Simulation summary

triclinic Cs2CdGeS3O in P1 was studied in r²SCAN (remark: doubtful), where its hole mass (harmonic mean over directions) equals 2.517 m_e.
A neutral Ge vacancy in TaRuGe in P-6m2 (36-atom cell, from the pure elements) was studied in GGA-PBEsol, where its formation energy equals 3.11 eV.
tetragonal Mo4Cr3(100) in I4/mmm (thickness t = 4.5 Å) was studied in GGA-PBEsol (remark: doubtful), where its density of states within about 0.2 eV of the Fermi level equals 1.029 states/eV per atom.
Pd substituting for Ni in L12 PtNi3 in Pm-3m (1 in 24) was studied in r²SCAN, where its substitution energy equals 0.28 eV.
hexagonal Ta2IrAl3 in P6_3/mmc was studied in r²SCAN, where its density equals 11.52 g/cm³, its mean distance to the nearest neighbour equals 2.629 Å, its lattice constant a equals 5.132 Å, its lattice constant c equals 8.029 Å and its mean distance from Ir to its 6 nearest neighbours equals 2.511 Å.
A neutral Ti vacancy (site 2 of 2) in Ti3ZnO in Cmcm (30-atom cell, from the pure elements) was studied in GGA-PBEsol, where its formation energy equals 2.42 eV.
monoclinic Hf5Sn3B4N4 in Cm was studied in AM05, where its computed band gap equals 0.00 eV.
The (110) surface of Ti3CuZn2 in P4/mmm (3.9 Å film) was studied in N12 (remark: doubtful: it includes the strain energy of another functional's geometry), where its surface energy equals 1.87 J/m².
Within TM, trigonal NbS in P3m1 is found to have a density of states within about 0.4 eV of the Fermi level of 0.618 states/eV per atom.
Within HSE03, tetragonal TaGa2Al(100) in I4/mmm (thickness t = 15.2 Å) (remark: doubtful: it includes the strain energy of another functional's geometry) is found to have a surface energy of 1.73 J/m².
Within HSE, the (110) surface of CaMgAgGa in F-43m (12.2 Å film) is found to have a work function of 3.41 eV.
Within DFT-LDA, rhombohedral LiSnS2(10-10) in R-3m (thickness t = 6.5 Å) is found to have a computed band gap of 0.00 eV.
tetragonal Cu8P(100) in I4/mmm (thickness t = 7.6 Å) was studied in vdW-DF2, where its computed band gap equals 0.00 eV.
Within r²SCAN, cubic ZrV3Ni8Ga4 in Pm-3m is found to have a volume of 12.4 Å³ per atom.
rhombohedral Hg2Zn3Se4Te(010) in R3m (thickness t = 4.2 Å) was studied in r²SCAN, where its ionization energy equals 5.76 eV.
Within GGA-PBEsol, silver at the palladium position in monoclinic Fe3Pd4Ni in C2/m (1-in-16 replacement) is found to have a lattice constant a of 5.341 Å, a lattice constant b of 5.343 Å, a lattice constant c of 7.828 Å, a mean distance from the doped site to its 12 nearest neighbours of 2.675 Å and a change in volume per atom of 0.426 %.
Within HSE, rhombohedral FeCo3(11-20) in R-3m (thickness t = 6.2 Å) (remark: doubtful: it includes the strain energy of another functional's geometry) is found to have a surface energy of 2.19 J/m².
Within N12, copper at the rhodium position in tetragonal HfRhCoIn in I-4m2 (1-in-8 replacement) (remark: doubtful: it includes the strain energy of another functional's geometry) is found to have a substitution energy of 1.31 eV.
A neutral selenium vacancy in hexagonal W3MoS6Se2 in P-6m2 (supercell of 36 atoms) was studied in evGW0@r²SCAN, where its computed widest gap near the Fermi level equals 0.869 eV and its computed gap between filled and empty levels equals 0.869 eV.
A 2D slab of rhombohedral Ta3CSe3 in R-3 (2-layer) was studied in vdW-DF3-opt2, where its density of states within about 0.2 eV of the Fermi level equals 0.390 states/eV per atom.
monoclinic RbCaBrI2(010) in P2_1/m (thickness t = 6.9 Å) was studied in MACE-MPA-0 (machine-learned potential), where its surface energy equals 0.20 J/m².
Within r²SCAN+SOC, triclinic Nb5AsTe2 in P1 (middle dopant–dopant configuration) is found to have a density of states within about 0.4 eV of the Fermi level of 0.575 states/eV per atom.
Within DFT-LDA, a neutral tin-on-cobalt antisite in orthorhombic CoZnSnO4 in Imma (supercell of 28 atoms) (remark: doubtful: the moment doesn't fit the electron count, so bands are partly filled on this k-mesh) is found to have a net spin moment of the cell of 7.736 μB and a largest spin moment on one atom of 2.336 μB.
The (11-20) surface of Hf2ZnC in R-3m (8.1 Å film) was studied in GGA-PBEsol, where its surface energy equals 2.47 J/m².
cubic Au4GeSb3 in Pm-3m was studied in PET-OMat-S (machine-learned potential), where its volume equals 22.9 Å³ per atom.
tetragonal Hf2FeIr in P4/mmm was studied in r²SCAN+rVV10, where its density of states within about 0.4 eV of the Fermi level equals 0.553 states/eV per atom, its spin polarisation near the Fermi level equals 18.54 % and its largest spin moment on one atom equals 1.606 μB.
Within GGA-PBEsol, orthorhombic KVCl6 in Imm2 (remark: doubtful) is found to have a hole mass (harmonic mean over directions) of 1.504 m_e.
Within vdW-DF2, tetragonal MgTi2Sn in P4/mmm is found to have a density of states within about 0.4 eV of the Fermi level of 1.046 states/eV per atom.
trigonal Y3PdZn3Ge2 in P31m was studied in GGA-PBEsol, where its density of states within about 0.4 eV of the Fermi level equals 0.408 states/eV per atom.
Within MACE-MPA-0 (machine-learned potential), zirconium at the plutonium position in fcc PuH2 (1-in-8 replacement) (remark: not the ground state) is found to have a substitution energy of -0.08 eV.
Within r²SCAN, the (010) surface of Sc2Pt4AlGe in Amm2 (7.0 Å film) is found to have a surface energy of 1.71 J/m².
Within r²SCAN, the (010) surface of InGaAl2P2Sb2 in Cm (10.4 Å film) is found to have a surface energy of 0.46 J/m².